Within vdW-DF, a Pd-for-Bi substitution (Pd_Bi) in Y2BiO2 (yttrium bismuth oxide) (space group I4/mmm, #139) (1 in every 5 substituted) (remark: doubtful: it includes the strain energy of another functional's geometry) is found to have a substitution energy of 0.59 eV.
A Zn-for-Al substitution (Zn_Al) (next to 1 As and 3 P) in Al6AsP5 (space group C222, #21) (1 in every 24 substituted) was studied in DFT (PBEsol), where its substitution energy equals 1.50 eV.
A Ge-for-Al substitution (Ge_Al) (site 2 of 3) in Al3In3P5Sb (space group P3m1, #156) (1 in every 12 substituted) was studied in PET-OMAD-S (machine-learned potential), where its substitution energy equals 1.44 eV.
Within DFT (PBEsol), an As-for-Ge substitution (As_Ge) (next to 3 In) in Ba3In2Ge4 (barium indium germanide) (space group C2/m, #12) (1 in every 12 substituted) is found to have a substitution energy of -0.53 eV.
Within HSE06 hybrid DFT, a Pt-for-Cu substitution (Pt_Cu) in Pd5AuCu2 intermetallic (space group I4/mmm, #139) (1 in every 8 substituted) is found to have a substitution energy of 0.22 eV.
Within MS0, a Mg-for-Ag substitution (Mg_Ag) in Ag2MnF5 (silver manganese fluoride) (space group C2/c, #15) (1 in every 8 substituted) (remark: doubtful: it includes the strain energy of another functional's geometry) is found to have a substitution energy of -5.06 eV.
Within r2SCAN meta-GGA, a Zn-for-Hg substitution (Zn_Hg) in AgCuHgSe4Si (space group I-4, #82) (1 in every 4 substituted) is found to have a substitution energy of -0.80 eV.
Within r2SCAN+D3(BJ)-ATM, a Cd-for-Au substitution (Cd_Au) (site 4 of 5) in Mg3Au12In intermetallic (space group P4/mmm, #123) (1 in every 24 substituted) is found to have a substitution energy of 0.12 eV.
Within r2SCAN meta-GGA, a Pt-for-Pd substitution (Pt_Pd) (site 2 of 4) in Y2Pd9Te (yttrium palladium telluride) (space group P4/mmm, #123) (1 in every 36 substituted) is found to have a substitution energy of -0.27 eV.
A Co-for-Pd substitution (Co_Pd) in FePtPdCu intermetallic (space group I-4m2, #119) (1 in every 8 substituted) was studied in r2SCAN meta-GGA, where its substitution energy equals 0.48 eV.
Within DFT (PBEsol), a Hf substitutional (Hf_Ru) in hexagonal close-packed Ru (1 in every 36 substituted) is found to have a substitution energy of -0.36 eV.
Within OFR2, a Bi-for-As substitution (Bi_As) (next to 6 Nb) in AsCNbTa (space group P-6m2, #187) (1 in every 8 substituted) (remark: doubtful: it includes the strain energy of another functional's geometry) is found to have a substitution energy of 2.38 eV.